Crystal & Case & Theory & Remark & Result \\
\hline
near-interface V_Al, Si$_3$N$_4$ on the polar faces of Al$_{0.25}$Ga$_{0.75}$N & d = 5.8 Å from interface 1 on the Al$_{0.25}$Ga$_{0.75}$N side, metal-polar Al$_{0.25}$Ga$_{0.75}$N (0001) contacting Si$_3$N$_4$, 4×N coordination & HSE06 hybrid DFT & one site in one model; a broken-symmetry spin state; this method missed its lab check & effective correlation energy U (charge 0) 0.71 eV \\
interstitial O near the SiO$_2$/4H-SiC interfaces on both polar faces (model 3) & 0.7 Å into the amorphous SiO2 from interface 1, the Si face, (0001), of 4H-SiC against SiO2, bonded to 1 C + 1 Si at charge +2, bonded to 2 Si at charge -2 & TASK & one site in one model; the same calculation in HSE06 missed its lab check & effective correlation energy U (charge +1) -0.33 eV \\
interstitial O in amorphous Ga-Zn oxide (Ga:Zn = 2:1) & at a site where it rests at charge 0 as a peroxide ion, with O bonded to Ga at 1.96 Å, Zn at 2.02 Å, and O bonded to Zn at 1.98 Å, Ga at 1.98 Å & HSE06 hybrid DFT & a learned potential made the glass; not checked against measurements, and a related check on crystals missed; a single hole may be bound too weakly; one site in one model; includes a lasting rearrangement of the glass & effective correlation energy U -1.00 eV \\